a collision-limit estimate on PBE0-D3(BJ) run on gas-phase reaction VBr3 → VBr2 + Br (remark: not checked against measurements) finished: log10 of the upper-bound first-order rate constant (s⁻¹) in the high-pressure limit at 200 °C = -14.6, log10 of the upper-bound first-order rate constant (s⁻¹) in the high-pressure limit at 300 °C = -9.3, log10 of the upper-bound first-order rate constant (s⁻¹) in the high-pressure limit at 400 °C = -5.6
r2SCAN+rVV10 run on freestanding (100)-oriented nonpolar Pbcn Hf0.5Zr0.5O2 thin film with a thickness of 5 cation layers, indexed on a 4.9 × 5.7 × 5.2 Å cell, Hf and Zr in alternate planes, bare (remark: not checked against measurements) finished: average bond distance in metal layer 1 counting inward from the surface (mean of top and bottom) = 2.018 Å, average bond distance in metal layer 2 counting inward from the surface (mean of top and bottom) = 2.090 Å, average bond distance in metal layer 3 counting inward from the surface (mean of top and bottom) = 2.089 Å
harmonic transition-state theory on rev-vdW-DF2 run on the reaction cyclo[C(CH3)(SiCl2)CHCHCHCH]* → cyclo[C(CH3)(SiCl)CHCHCHCH]* + Cl* on Sc/Si-terminated ScSi(010) (axes c < a < b) (remark: this method missed its lab check on barriers; the program warned about an electronic state; a lower minimum than the products' lies just after the saddle) finished: 300 °C reverse rate constant per site at unit coverages, log10(k/s⁻¹) = 12.2
RPBE on rescaled rev-vdW-DF2 geometries run on atomic Cl on the Si-terminated CoSi2(111) surface, 2.0 Cl atoms/nm², most stable site (remark: the same calculation in rev-vdW-DF2 missed its lab check on pure metals; the thin clean slab is slightly more stable with its upper planes slid) finished: adsorption energy (Cl taken from gaseous HCl minus ½ H2, negative if exothermic) = -0.68 eV
r2SCAN run on diamond cubic silicon (#227), Bi_Si–Va_Si pair, net spin 2 μB at charge +1 and 1 μB at charge 0 (remark: the spin is unsure; may be a broken-symmetry spin state; such values missed their lab check) finished: E(q = +1, R_eq of q = 0) − E(q = +1, R_eq of q = +1) = 0.03 eV, Huang–Rhys factor in charge state +1, starting from the geometry of charge state 0 = 2.5, accepting-mode phonon energy ħΩ for charge state +1, along the +1/0 configuration coordinate = 10 meV, E(q = 0, R_eq of q = +1) − E(q = 0, R_eq of q = 0) = 0.02 eV, Huang–Rhys factor in charge state 0, starting from the geometry of charge state +1 = 2.3, accepting-mode phonon energy ħΩ for charge state 0, along the +1/0 configuration coordinate = 10 meV
ωB97M(2)//PBE0-D3(BJ) run on gas-phase reaction Te(OiPr)2 + H2O → Te(OH)(OiPr) + iPrOH (remark: not checked against measurements; the barrier from the reactants' complex may be much higher) finished: one-step barrier height in enthalpy at 298 K with respect to the free reactants = 62.7 kJ mol⁻¹
optB88-vdW//rev-vdW-DF2 run on Si2H6 adsorbed on the Br-precovered Si-terminated C54-TiSi2(111) surface (8.8 Br/nm²), 1.36 nm² cell (remark: the same calculation in rev-vdW-DF2 missed its lab check on clean surfaces; the surface itself rearranges; the layer has a lower arrangement that the search missed; may include a further rebuilding of the surface; the layer is metastable) finished: surface binding energy of the adsorbate, E_b (negative if bound) = -0.43 eV
PBEsol on r2SCAN geometries run on stack of HfO2 (monoclinic, (010) orientation) between TiN(001) electrodes with its oxygen content raised by 3.7 atoms/nm², Al on Ti's site (in the electrode's outer plane; nearest its centre are Al at 0.0 Å, O at 1.8 Å and N at 2.0 Å) in a stack (remark: atoms' shifts narrowly missed their lab check; one small model of the interface) finished: initial-state shift in the 1s binding energy of one oxygen atom caused by the defect centered 1.8 Å away = -0.19 eV, mean initial-state N 1s core-level shift (CLS) in binding energy due to the defect for 2 atoms at 2.0 Å from its centre = -0.28 eV, initial-state shift in the 1s binding energy of one nitrogen atom caused by the defect centered 2.1 Å away = -0.24 eV, initial-state shift in the 1s binding energy of one nitrogen atom caused by the defect centered 2.2 Å away = -0.22 eV, initial-state shift in the 1s binding energy of one nitrogen atom caused by the defect centered 2.3 Å away = -0.28 eV, mean initial-state Ti 2p core-level shift (CLS) in binding energy due to the defect for 2 atoms at 2.9 Å from its centre = 0.03 eV
B3LYP-D4/C-PCM run on the aqueous cleavage of the Ga-As bond of Ga(OH)2(H2O)-AsH2 (a cluster model of GaAs) by H2SO4, 3 further explicit waters, etchant at 1 mol/L, its parts already together, a path on which the metal first binds the new group (remark: this method missed its lab check; the metal has fewer neighbors than in many solids, so may react far more easily than its film; the metal may hold too few waters; ωB97M-V's barriers on metals are below measured ones) finished: ΔG at 25 °C from the lower to the upper of the two points defining the ωB97M-V barrier = 73.1 kJ mol⁻¹
r2SCAN + dilute-defect thermodynamics run on cubic purple plague (AuAl2) (#225), Va_Au center (remark: this method missed its lab check on diffusion in compounds) finished: effective formation energy at 300 °C in the stoichiometric crystal = 2.21 eV, effective formation energy at 300 °C with 0.2 at.% excess Al = 1.27 eV, effective formation energy at 300 °C with 0.2 at.% excess Au = 3.15 eV
LDA run on layered hexagonal GaN doped with 16.7 cat% La, held flat, clamped to the wurtzite phase's (0001) plane at +2% biaxial strain, one quasi-random Ga40La8N48 cell (remark: the same calculation in HSE06 missed its lab check) finished: calculated E_g (counting any defect levels) = 1.17 eV
rev-vdW-DF2 run on reaction Ta((CH3)3CN)(N(CH3)2)(NH2)* → Ta((CH3)3CN)(N(CH3)2)* + NH2* on N-terminated ε-TaN(10-11) finished: tantalum-nitrogen distance in the activated complex (bond being broken) = 3.06 Å, imaginary frequency of the transition state (magnitude, rigid slab) = 139 1/cm, net adsorbate charge at the transition state from Bader analysis = 0.03 e, ΔZPE‡ (forward) = -0.01 eV
harmonic transition-state theory on rev-vdW-DF2 run on reaction of adsorbed Mo(NH)(OH) to form adsorbed Mo(H2O)N at the molybdenum/nitrogen-terminated (001) face of beta-phase Mo2N (remark: this method missed its lab check on barriers) finished: log10 k_f(200 °C) in s⁻¹ = -9.7, log10 k_f(300 °C) in s⁻¹ = -5.7, log10 k_f(400 °C) in s⁻¹ = -2.8, log10(k_rev/s⁻¹) at 300 °C = 6.5
rev-vdW-DF2 run on adlayer of TiCp on N/Ti-terminated TiN(100), 1.34 nm² cell (remark: at best metastable in rev-vdW-DF2) finished: eΦ at an adsorbate coverage of 3.0 per nm² = 3.36 eV, eΦ at an adsorbate coverage of 4.5 per nm² = 3.48 eV, Bader net charge per adsorbed species (mean) at 4.5/nm² = 0.22 e
r2SCAN ΔSCF on r2SCAN+rVV10 geometries run on Ru(0001) fully covered with fcc-site H, C atom (in C9H24NO3Si, which has no bond to the surface; bonded to 2 H, N and C) of reacted (3-aminopropyl)triethoxysilane (turned into C9H24NO3Si (with H from the slab, with no bond to the surface)), coverage 0.63 per nm² (remark: not checked against measurements; other products may be lower; the hole is probably overscreened in this small cell) finished: core-level C 1s binding-energy shift (relative to C bonded to 2 H, N and C in gaseous APTES, after adding the adsorbate-free surface's work function) = 1.44 eV, final-state (screening) part of the C 1s shift (relative to C bonded to 2 H, N and C in gaseous APTES, after adding the adsorbate-free surface's work function) = -1.47 eV
HSE06 run on wurtzite beryllium oxide, Va_Be–Va_O pair, in its lowest form at each charge (remark: not checked against measurements) finished: V_rel (q = 0) = 5.2 Å^3, rate of change of formation energy with (001) in-plane biaxial tensile strain at charge 0 = -126 meV/%, minimum ∂E_form/∂ε over orientations, uniaxial tension along [100] with lateral relaxation, charge state 0 = -70 meV/%, strain derivative of the defect formation energy for uniaxial stress along [100] (tensile strain positive), charge state 0, maximum over defect orientations = -36 meV/%